When AlLaLu2O6 (P3m1) is calculated with PBE, the theoretical energy gap is 2.9 eV.

When Ge2S5Sc2 (P-3m1) is calculated with PBEsol0, the theoretical energy gap is 2.0 eV.

Experimentally, unstrained FeSi2 (β, Cmce) has a band gap of 0.89 eV (direct, optical absorption). When alpha-iron disilicide (under uniaxial strain of -1.5% in the [100] direction) is calculated with LAK, the theoretical energy gap is 0.0 eV.

In the lab, unstrained TiSi (Pnma) shows a band gap of 0 eV (metallic, no gap). We ran revPBE on TiSi (Cmmm) (-2% uniaxial strain along [001]) and found that its theoretical energy gap is 0.0 eV.

We ran PBE on full-Heusler Co2SnTi and found that its theoretical energy gap is 0.0 eV.

When Ge6Si5Sn (Pmm2) (+1.5% [010] uniaxial strain, lateral dimensions fixed) is calculated with PBE0@PBE, the theoretical energy gap is 1.3 eV.

When C5PbSi4 (R3m) is calculated with HSE06+D3(BJ), the theoretical energy gap is 1.2 eV.

When CaMg2Sb2 (P-3m1) (under uniaxial strain of +0.5% in the [11-20] direction) is calculated with GW (G0W0@LDA), the theoretical energy gap is 1.4 eV.

We ran HSE06@PBE on MgCd2SnO4 (Amm2) (-2% uniaxial strain along [010]) and found that its theoretical energy gap is 1.1 eV.

When ordered SnS1.5Se0.5 (Cm) (+0.75% (100) biaxial strain) is calculated with PBE+D3(BJ), the theoretical energy gap is 0.9 eV.

When ordered Ga0.75In0.25As0.75Sb0.25 (Cm) is calculated with HSE06, the theoretical energy gap is 0.7 eV.

When HfO8SnZr2 (P-4m2) is calculated with HSE03, the theoretical energy gap is 3.5 eV.